With r2SCAN shifted to the HSE06 gap with spin–orbit coupling, we obtain for tetragonal Ca8Bi4H2O (#139) a refractive index in the long-wavelength limit of 3.01, an electronic dielectric constant of 9.05, a n(589 nm) of 3.69, a Δn(λ → ∞) of 0.083, an optical anisotropy Δn (589 nm) of 0.044 and a threshold energy for direct absorption of 1 per micrometer of 1.31 eV.
With r2SCAN+U+rVV10 shifted to the HSE06 gap, we obtain for orthorhombic Rb2CrI2Cl2 (#64) a refractive index in the long-wavelength limit of 1.85, an electronic dielectric constant of 3.41, a n(589 nm) of 1.94, a Δn(λ → ∞) of 0.003, an optical anisotropy Δn (589 nm) of 0.066 and an Abbe number of 7.5.